Relaxed structures from a DFT study of the etch step *Mg + *OH + HF(g) + NH3(g) → *Mg-F + H2O(g) + NH3(g) (HF turning OH into H2O, with NH3 as the proton's relay) on hydroxylated MgO(111), with 13.1 bridging OH per nm²

They can include metastable forms, forms that only their symmetry keeps from distorting, and reference structures, such as a clean host or a free molecule. Many lattices were held, and may come from another functional. Learned potentials proposed many of the starting structures, and made any amorphous part.

A slab (1 F, 28 H, 36 Mg, 1 N and 48 O atoms), relaxed in r2SCAN+rVV10 with the first 36 atoms held:
114
Lattice="10.2758 0 0 -5.1379 8.8991 0 0 0 27.5" pbc="T T F"
H 0.854 1.482 6
H 5.992 1.482 6
H 3.423 2.966 6
H 8.561 2.966 6
H 0.854 4.449 6
H 5.992 4.449 6
H -1.714 5.932 6
H 3.423 5.932 6
H 0.854 7.415 6
H 5.992 7.415 6
H -1.715 8.898 6
H 3.424 8.898 6
O 0.855 1.48 6.954
O 5.993 1.48 6.954
O 3.424 2.963 6.954
O 8.562 2.963 6.954
O 0.855 4.446 6.954
O 5.993 4.446 6.954
O -1.714 5.929 6.954
O 3.424 5.929 6.954
O 0.855 7.412 6.954
O 5.993 7.412 6.954
O -1.714 8.896 6.954
O 3.424 8.896 6.954
Mg 2.567 1.48 8.017
Mg 7.705 1.48 8.017
Mg -0.002 2.963 8.017
Mg 5.136 2.963 8.017
Mg 2.567 4.446 8.017
Mg 7.705 4.446 8.017
Mg -0.002 5.93 8.017
Mg 5.136 5.93 8.017
Mg -2.57 7.413 8.017
Mg 2.567 7.413 8.017
Mg -0.002 8.896 8.017
Mg 5.136 8.896 8.017
O 4.281 1.481 9.232
O 9.416 1.479 9.233
O 1.712 2.963 9.228
O 6.85 2.965 9.237
O -0.863 4.446 9.233
O 4.282 4.447 9.234
O 1.713 5.931 9.227
O 6.849 5.928 9.237
O -0.859 7.414 9.23
O 4.281 7.413 9.233
O -3.427 8.896 9.233
O 1.712 8.897 9.233
Mg 0.857 1.48 10.44
Mg 5.993 1.48 10.447
Mg 3.422 2.959 10.437
Mg 8.559 2.962 10.445
Mg 0.856 4.446 10.432
Mg 5.996 4.447 10.448
Mg -1.717 5.932 10.443
Mg 3.423 5.934 10.436
Mg 0.855 7.414 10.437
Mg 5.993 7.413 10.447
Mg -1.715 8.896 10.442
Mg 3.423 8.896 10.444
O 0.004 2.964 11.637
O 2.567 4.446 11.638
O 0.002 5.931 11.626
O 0 8.895 11.65
O 2.569 1.48 11.651
O 7.703 1.483 11.658
O 5.135 2.96 11.655
O 7.696 4.446 11.681
O 5.136 5.933 11.657
O -2.573 7.411 11.653
O 2.567 7.414 11.65
O 5.137 8.897 11.652
Mg 4.278 4.449 12.824
Mg -0.844 4.451 12.845
Mg -0.856 7.411 12.85
Mg 1.712 0.001 12.871
Mg -0.855 1.48 12.853
Mg 4.278 1.478 12.873
Mg 1.711 2.975 12.869
Mg 6.85 2.954 12.897
Mg -3.422 5.939 12.901
Mg 1.71 5.924 12.853
Mg 4.278 7.416 12.879
Mg 1.708 8.888 12.878
O 8.562 0.003 13.927
O 0.855 1.491 13.926
O 5.991 1.474 13.934
O -1.697 2.968 13.933
O 3.446 2.979 13.926
O 0.86 4.451 13.924
O -1.697 5.929 13.932
O 3.439 5.916 13.924
O -4.284 7.422 13.932
O 0.852 7.399 13.93
O -1.712 8.894 13.924
O 6.003 4.445 13.976
H -1.383 2.915 14.833
H 5.492 4.402 14.783
H -1.368 5.974 14.83
H 8.549 0.007 14.882
H 5.96 1.426 14.886
H 0.898 1.499 14.881
H 3.276 2.982 14.866
H 0.7 4.576 14.863
H 3.26 5.916 14.862
H 0.81 7.301 14.881
H -4.269 7.421 14.887
H -1.685 8.852 14.878
H 7.377 4.417 15.454
N 7.651 4.392 16.448
H -1.245 4.821 16.548
F -0.278 5.184 16.537
H 7.47 3.454 16.79
H 7.038 5.021 16.955

A slab (1 F, 28 H, 36 Mg, 1 N and 48 O atoms), relaxed in r2SCAN+rVV10 with the first 36 atoms held:
114
Lattice="10.2758 0 0 -5.1379 8.8991 0 0 0 27.5" pbc="T T F"
H 0.854 1.482 6
H 5.992 1.482 6
H 3.423 2.966 6
H 8.561 2.966 6
H 0.854 4.449 6
H 5.992 4.449 6
H -1.714 5.932 6
H 3.423 5.932 6
H 0.854 7.415 6
H 5.992 7.415 6
H -1.715 8.898 6
H 3.424 8.898 6
O 0.855 1.48 6.954
O 5.993 1.48 6.954
O 3.424 2.963 6.954
O 8.562 2.963 6.954
O 0.855 4.446 6.954
O 5.993 4.446 6.954
O -1.714 5.929 6.954
O 3.424 5.929 6.954
O 0.855 7.412 6.954
O 5.993 7.412 6.954
O -1.714 8.896 6.954
O 3.424 8.896 6.954
Mg 2.567 1.48 8.017
Mg 7.705 1.48 8.017
Mg -0.002 2.963 8.017
Mg 5.136 2.963 8.017
Mg 2.567 4.446 8.017
Mg 7.705 4.446 8.017
Mg -0.002 5.93 8.017
Mg 5.136 5.93 8.017
Mg -2.57 7.413 8.017
Mg 2.567 7.413 8.017
Mg -0.002 8.896 8.017
Mg 5.136 8.896 8.017
O 4.281 1.48 9.232
O 9.417 1.479 9.233
O 1.712 2.963 9.229
O 6.85 2.965 9.237
O -0.862 4.446 9.233
O 4.282 4.446 9.234
O 1.713 5.931 9.227
O 6.849 5.928 9.236
O -0.859 7.415 9.23
O 4.281 7.413 9.233
O -3.427 8.896 9.233
O 1.712 8.897 9.233
Mg 0.857 1.48 10.441
Mg 5.994 1.48 10.447
Mg 3.423 2.959 10.438
Mg 8.56 2.962 10.445
Mg 0.857 4.447 10.433
Mg 5.996 4.447 10.448
Mg -1.716 5.932 10.442
Mg 3.424 5.934 10.437
Mg 0.856 7.414 10.438
Mg 5.993 7.413 10.447
Mg -1.714 8.897 10.442
Mg 3.423 8.896 10.444
O 0.005 2.963 11.638
O 2.568 4.447 11.641
O 0.003 5.931 11.627
O 2.57 1.48 11.652
O 7.704 1.483 11.658
O 5.136 2.96 11.655
O 7.696 4.446 11.681
O 5.137 5.933 11.656
O -2.572 7.412 11.652
O 2.568 7.414 11.653
O 0.001 8.895 11.651
O 5.138 8.897 11.653
Mg 4.28 4.45 12.825
Mg -0.843 4.451 12.845
Mg -0.855 7.412 12.849
Mg 1.713 0.001 12.872
Mg -0.854 1.48 12.853
Mg 4.279 1.478 12.874
Mg 1.712 2.975 12.871
Mg 6.852 2.954 12.895
Mg -3.421 5.939 12.9
Mg 1.712 5.924 12.858
Mg 4.279 7.416 12.88
Mg 1.708 8.887 12.88
O 8.563 0.004 13.928
O 0.855 1.491 13.928
O 5.992 1.475 13.935
O -1.696 2.968 13.932
O 3.448 2.98 13.927
O 0.859 4.451 13.927
O -1.697 5.93 13.929
O 3.441 5.915 13.925
O -4.283 7.421 13.933
O 0.852 7.399 13.931
O -1.712 8.895 13.925
O 6.005 4.444 13.975
H -1.38 2.913 14.832
H 5.493 4.381 14.781
H -1.367 5.979 14.827
H 8.549 0.017 14.883
H 5.965 1.428 14.888
H 0.893 1.498 14.883
H 3.278 2.975 14.867
H 0.699 4.582 14.865
H 3.297 5.918 14.869
H 0.81 7.294 14.881
H -4.262 7.422 14.888
H -1.681 8.849 14.879
H 7.369 4.438 15.446
N 7.644 4.407 16.441
H -1.259 4.853 16.542
F -0.298 5.232 16.531
H 7.474 3.464 16.775
H 7.024 5.027 16.954

A slab (1 F, 28 H, 36 Mg, 1 N and 48 O atoms), relaxed in r2SCAN+rVV10 with the first 36 atoms held:
114
Lattice="10.2758 0 0 -5.1379 8.8991 0 0 0 27.5" pbc="T T F"
H 0.854 1.482 6
H 5.992 1.482 6
H 3.423 2.966 6
H 8.561 2.966 6
H 0.854 4.449 6
H 5.992 4.449 6
H -1.714 5.932 6
H 3.423 5.932 6
H 0.854 7.415 6
H 5.992 7.415 6
H -1.715 8.898 6
H 3.424 8.898 6
O 0.855 1.48 6.954
O 5.993 1.48 6.954
O 3.424 2.963 6.954
O 8.562 2.963 6.954
O 0.855 4.446 6.954
O 5.993 4.446 6.954
O -1.714 5.929 6.954
O 3.424 5.929 6.954
O 0.855 7.412 6.954
O 5.993 7.412 6.954
O -1.714 8.896 6.954
O 3.424 8.896 6.954
Mg 2.567 1.48 8.017
Mg 7.705 1.48 8.017
Mg -0.002 2.963 8.017
Mg 5.136 2.963 8.017
Mg 2.567 4.446 8.017
Mg 7.705 4.446 8.017
Mg -0.002 5.93 8.017
Mg 5.136 5.93 8.017
Mg -2.57 7.413 8.017
Mg 2.567 7.413 8.017
Mg -0.002 8.896 8.017
Mg 5.136 8.896 8.017
O 4.28 1.48 9.234
O 9.418 1.479 9.232
O 1.712 2.963 9.232
O 6.848 2.962 9.232
O -0.858 4.446 9.229
O 4.28 4.446 9.234
O 1.712 5.93 9.232
O 6.848 5.931 9.232
O -0.858 7.414 9.232
O 4.28 7.413 9.234
O -3.427 8.896 9.235
O 1.711 8.896 9.234
Mg 0.855 1.479 10.442
Mg 5.992 1.48 10.445
Mg 3.424 2.962 10.445
Mg 8.561 2.961 10.437
Mg 0.857 4.446 10.436
Mg 5.992 4.446 10.443
Mg -1.715 5.931 10.437
Mg 3.424 5.93 10.445
Mg 0.855 7.413 10.442
Mg 5.992 7.412 10.445
Mg -1.714 8.896 10.445
Mg 3.424 8.896 10.444
O 0 2.961 11.64
O 7.703 4.446 11.641
O -0.001 5.931 11.641
O 2.567 1.479 11.655
O 7.707 1.483 11.654
O 5.136 2.964 11.656
O 2.565 4.447 11.653
O 5.136 5.929 11.655
O -2.569 7.41 11.654
O 2.567 7.414 11.655
O -0.001 8.896 11.655
O 5.137 8.896 11.655
Mg -0.857 4.446 12.835
Mg -0.859 1.486 12.869
Mg 4.28 1.48 12.875
Mg 1.707 2.968 12.868
Mg 6.855 2.965 12.87
Mg 4.281 4.446 12.871
Mg -3.42 5.928 12.871
Mg 1.707 5.925 12.869
Mg -0.858 7.407 12.87
Mg 4.281 7.413 12.874
Mg -3.427 8.897 12.871
Mg 1.711 8.895 12.871
O 0.855 1.482 13.928
O 5.995 1.481 13.928
O -1.709 2.97 13.927
O 3.423 2.964 13.927
O 0.848 4.447 13.927
O 5.995 4.446 13.928
O -1.709 5.923 13.928
O 3.423 5.929 13.927
O 0.855 7.412 13.928
O 5.995 7.412 13.928
O -1.713 8.894 13.928
O 3.425 8.898 13.927
H 8.557 0.036 14.881
H 0.816 1.527 14.881
H 6.023 1.498 14.881
H 3.375 2.979 14.88
H -1.625 3.11 14.869
H 0.679 4.441 14.868
H 6.043 4.44 14.881
H -1.627 5.774 14.869
H 3.383 5.911 14.88
H -4.255 7.386 14.881
H 0.821 7.363 14.88
H -1.721 8.854 14.881
F -0.834 4.417 16.574
H -0.842 4.413 17.546
N -0.856 4.413 19.158
H -0.266 3.68 19.532
H -1.794 4.269 19.514
H -0.519 5.298 19.52
